First-principles data

Crystal	Symmetry	Method	Result
Pb3Sn3Se2S4	P1	r2SCAN+rVV10	formation energy from the elements -0.54 eV per atom
MgCdSi₂P₄	I-4	PET-OMat-S (machine-learned potential)	volume per atom 21.4 Å^3/atom